the first transition state in the aqueous cleavage of the Si-Si bond of Si(SiH3)3-SiH3 (a cluster model of silicon) by HF2⁻, 3 further explicit waters, etchant at 1 mol/L, associative path; at this point: Si-F forms and 2 H transfers by B3LYP-D4/C-PCM => Si-Si bond distance (bond to the leaving group) 2.338 Å, imag. freq. (abs. value) 67 1/cm, silicon–fluorine separation along the forming bond 2.047 Å, angle between the forming bond and the leaving-group bond 88 deg
the reaction CH3CH(C)NCHC* → CH3C(C)NCHC* + H* on Ni(111) by rev-vdW-DF2 => C-H separation at the saddle point for the dissociating bond 1.52 Å, abs(ν_imag) at the TS, rigid slab 888 1/cm, q_ads(TS), net Bader charge -0.80 e, change in forward activation energy on including zero-point energy -0.17 eV
gas-phase dissociative ionization e⁻ + Sn(NMe2)4 → Sn(NMe2)3 + NMe2⁺ + 2 e⁻ by ωB97M-V//ωB97X-D3(BJ) (remark: not checked against measurements; a ground state's spin is unsure; the ion is taken intact, though it has a lower isomer) => thermodynamic threshold energy at 0 K 11.24 eV
monoclinic gallium(III) oxide, interstitial carbon, total spin moment of 1 μB in the +1 charge state and 0 μB in the 0 charge state, with a metastable structure in the +1 charge state by HISS (remark: one charge is never the lowest (negative U); such barriers missed their lab check, and real ones can be far lower) => classical e⁻ capture barrier (CCD curve crossing, q_initial = +1) 0.04 eV, Marcus activation energy for electron capture by the defect in charge state +1 0.06 eV
SiH3(NMe2) adsorbed on hydroxylated wurtzite ZnO(0001), with 5.6 bridging OH per nm², coverage 0.92 × 10¹⁴ cm⁻², molecular state by r2SCAN+rVV10 (remark: the slab has an unscreened polarization field; a bond of the surface opens) => q_ads (Bader, net) 0.22 e, shift in the local vacuum level above the surface upon adsorption 0.73 eV
amorphous SiO2 containing 1.4 free OH per nm², reaction Si* + 2 BCl3(g) → [2 B in Si's place, with 2 Cl adsorbed]* + SiCl4(g) at a top Si atom (originally bonded to 4 O), 1.45 nm² surface cell by ωB97M-V//r2SCAN+rVV10 (remark: not checked against measurements; a state may be metastable; one patch of a glass that a learned potential made; the site is in a strained three-membered ring; the surface is metastable, as it has a lower form) => ΔE of the conversion reaction -3.22 eV
aqueous Si–Cl bond cleavage in Si(OH)3-Cl by H2O with the assistance of HF, 3 extra explicit H2O, [etchant] = 1 M, associative alternative to the lowest pathway found by LC-ωPBE-D3(BJ)/SMD//B3LYP-D4 (remark: this method missed its lab check) => activation free energy at 25 °C (largest rise from the reactants or any earlier minimum) 55.3 kJ mol⁻¹
bare W(110), reaction Hf(NEtMe)4 → C12H31HfN4* + H* (by C-H scission; Hf(NEtMe)4 = tetrakis(ethylmethylamido)hafnium) at a full inhibitor layer of butanethiol (bound by BuSH → C4H9* + S* + ½ H2; 2.7 per nm²), 1.48 nm² cell by r2SCAN+rVV10 (remark: not checked against measurements; a product has no bond to the surface, and might desorb; the inhibitors move aside, over an unknown barrier) => reaction energy to the adsorbed products, relative to the separated reactants -0.26 eV
amorphous phase of In-Ga-Zn-O with 1:3:2 cation stoichiometry, O atom (bonded to 1 Ga and 2 Zn at 1.81 to 2.02 Å), sample 3, generated by quenching, no defect introduced by HSE06 on r2SCAN geometries (remark: such values missed their lab check; a learned potential made the glass) => ¹⁷O quadrupole coupling C_Q (eQV_zz/h) 3.57 MHz
amorphous phase of In-Ga-Zn-O with 4:1:1 cation stoichiometry, In atom (with a share of the trapped electrons; neighbours O at 2.09, 2.18, 2.19 and 2.43 Å; nearest metal Zn at 2.64 Å; 1.78 Å from the defect) at an O vacancy holding one H (charge -1; as H on metal; the missing O was bonded to 2 In, 1 Ga and 1 Zn; nearest metals Zn at 1.8 Å, In at 1.8 Å, Zn at 2.5 Å, In at 2.7 Å and In at 3.5 Å) by r2SCAN ΔSCF (remark: not checked against measurements; a learned potential made the glass; it may ionize in a larger cell; metals trap two of the electrons, and in HSE06 such forms are almost never as stable as charge +1; without the cell's charged background, about 0.2 eV higher per unit of positive charge) => core-electron binding energy shift ΔCEBE of In 3d from the In mean in the defect-free film -0.50 eV
gas-phase reaction In(O2CH)3⁻ → In(O2CH)2⁻ + O2CH by ωB97M-V//ωB97X-D3(BJ) (remark: not checked against measurements) => D(0 K) 2.62 eV
bare (110)-oriented molybdenum surface, Mo atom (in Cl4Mo; bonded to 4 Cl, and to 3 Mo of the surface) of the adsorbed product of the step MoCl5 → MoCl4* + Cl*, adsorption density 0.89 nm⁻² by r2SCAN ΔSCF on r2SCAN+rVV10 geometries (remark: its lab check passed, but had no case like this; the product may have lower forms; less sure for a transition metal in a compound) => Mo 3d5/2 core-electron binding energy (CEBE) from E_F on a scale anchored to one measured line 227.80 eV, Mo 3d5/2 binding energy shift relative to the substrate peak -0.09 eV, initial-state Mo 3d5/2 chemical shift referenced to the substrate signal 0.09 eV, final-state contribution to the Mo 3d5/2 core-level shift relative to the substrate peak -0.18 eV